At the GGA-PBE level, CuCd2(PO4)2 (P-1) shows a largest atomic moment of 0.62 μB, a magnetisation of 0.00 T and a lead of parallel spins over the best other order of -1 meV per magnetic atom.
According to r2SCAN+rVV10, CaNi(CN)2 (Cm) has a formation energy of -0.24 eV/atom.